Calculated properties

formula, space group, lab value, theory, result
tetragonal Al2Hf3, No. 136, -, r2SCAN meta-GGA, first moment of the normalized hafnium partial phonon density of states 103 cm⁻¹; first moment of the normalized aluminum partial phonon density of states 295 cm⁻¹
monoclinic SrLiC3O3N3, No. 15, -, r2SCAN meta-GGA, first moment of the normalized lithium partial phonon density of states 413 cm⁻¹; first moment of the normalized strontium partial phonon density of states 122 cm⁻¹; first moment of the normalized carbon partial phonon density of states 989 cm⁻¹; first moment of the normalized oxygen partial phonon density of states 510 cm⁻¹; first moment of the normalized nitrogen partial phonon density of states 716 cm⁻¹
orthorhombic perovskite calcium ruthenium trioxide, -, "Debye temperature 370 K (orthorhombic distorted perovskite, ceramic, calorimetric, from T^3 term, 3-10 K, thermal-relaxation calorimetry)", r2SCAN meta-GGA, average phonon frequency ⟨ω⟩ 328 cm⁻¹; Debye temperature from the mean phonon frequency 630 K; max. phononic bandgap width 0 cm⁻¹; vibrational zero-point energy 61.0 meV atom⁻¹; specific heat at constant volume at 298 K 0.527 J g⁻¹ K⁻¹
orthorhombic Sr4SbNTe, No. 63, -, r²SCAN+rVV10, first moment of the normalized strontium partial phonon density of states 111 cm⁻¹; first moment of the normalized antimony partial phonon density of states 92 cm⁻¹; first moment of the normalized nitrogen partial phonon density of states 340 cm⁻¹; first moment of the normalized tellurium partial phonon density of states 82 cm⁻¹
orthorhombic LaSr2F8, No. 71, -, r2SCAN meta-GGA, first moment of the normalized strontium partial phonon density of states 138 cm⁻¹; first moment of the normalized lanthanum partial phonon density of states 120 cm⁻¹; first moment of the normalized fluorine partial phonon density of states 242 cm⁻¹
orthorhombic Ge2TeSe, No. 26, -, r²SCAN+rVV10, first moment of the normalized germanium partial phonon density of states 113 cm⁻¹; first moment of the normalized tellurium partial phonon density of states 98 cm⁻¹; first moment of the normalized selenium partial phonon density of states 116 cm⁻¹
cubic Ni2Zr4N, No. 227, -, r2SCAN meta-GGA, first moment of the normalized zirconium partial phonon density of states 171 cm⁻¹; first moment of the normalized nickel partial phonon density of states 137 cm⁻¹; first moment of the normalized nitrogen partial phonon density of states 483 cm⁻¹
Sr2FeNbO6, P21/c, -, r²SCAN+U, first moment of the normalized strontium partial phonon density of states 126 cm⁻¹; first moment of the normalized iron partial phonon density of states 250 cm⁻¹; first moment of the normalized niobium partial phonon density of states 258 cm⁻¹; first moment of the normalized oxygen partial phonon density of states 392 cm⁻¹
orthorhombic K2FeSO4F3, No. 60, -, r²SCAN+U, first moment of the normalized potassium partial phonon density of states 116 cm⁻¹; first moment of the normalized iron partial phonon density of states 270 cm⁻¹; first moment of the normalized sulfur partial phonon density of states 678 cm⁻¹; first moment of the normalized oxygen partial phonon density of states 504 cm⁻¹; first moment of the normalized fluorine partial phonon density of states 272 cm⁻¹
monoclinic TlVO2(SO4)·3H2O, No. 4, -, r2SCAN meta-GGA, first moment of the normalized thallium partial phonon density of states 44 cm⁻¹; first moment of the normalized vanadium partial phonon density of states 362 cm⁻¹; first moment of the normalized hydrogen partial phonon density of states 1681 cm⁻¹; first moment of the normalized sulfur partial phonon density of states 673 cm⁻¹; first moment of the normalized oxygen partial phonon density of states 451 cm⁻¹
monoclinic RhAg2SrF8, No. 10, -, r2SCAN meta-GGA, first moment of the normalized silver partial phonon density of states 99 cm⁻¹; first moment of the normalized strontium partial phonon density of states 124 cm⁻¹; first moment of the normalized rhodium partial phonon density of states 259 cm⁻¹; first moment of the normalized fluorine partial phonon density of states 278 cm⁻¹
rhombohedral MgSbF6, No. 148, -, r2SCAN meta-GGA, average phonon frequency ⟨ω⟩ 252 cm⁻¹; Debye temperature from the mean phonon frequency 484 K; max. phononic bandgap width 77 cm⁻¹; vibrational zero-point energy 46.9 meV atom⁻¹; specific heat at constant volume at 298 K 0.662 J g⁻¹ K⁻¹